Calculated properties

Fd-3m YPt2(111) on P63/mmc Ti3SiC2(0001) | r2SCAN+rVV10 | work of separation: 4.90 J/m² | shortest distance across: 2.66 Å | contact potential: 0.13 eV
α-W(111)/rhombohedral Sb(0001) interface | r2SCAN+rVV10 | work of separation: 2.76 J/m² | shortest distance across: 2.75 Å | contact potential: 0.05 eV
rhombohedral SrZrN2(10-14)/hexagonal MgTe(11-20) interface | r2SCAN+rVV10 | work of separation: 0.65 J/m² | shortest distance across: 2.03 Å | interface dipole: -1.72 eV
P63/mmc LiO(10-10) on Cmc21 Rb2S3(110) | r2SCAN+rVV10 | work of separation: 0.44 J/m² | shortest distance across: 2.65 Å | interface dipole: -0.10 eV
R32 Ni3Se2(01-12) on P4132 Nb3Al2C(110) | r2SCAN+rVV10 | work of separation: 3.24 J/m² | shortest distance across: 2.34 Å | contact potential: 0.89 eV
Bi(0001)/YTaO4(−111) | r2SCAN+rVV10 (remark: this method failed a lab check: a work of adhesion's change between two substrates) | work of separation: 0.32 J/m² | work of adhesion (at most twice the metal's surface energy): 0.32 J/m² | contact angle: 88 degrees
fcc Co(100)/tetragonal SnO(001) interface | r2SCAN+rVV10 (remark: this method failed a lab check: work of separation) | work of separation: 1.38 J/m²
Na(110)/NbC(001) | r2SCAN+rVV10 | work of separation: 1.01 J/m² | work of adhesion (at most twice the metal's surface energy): 0.53 J/m² | contact angle: 0 degrees | spacing: 2.54 Å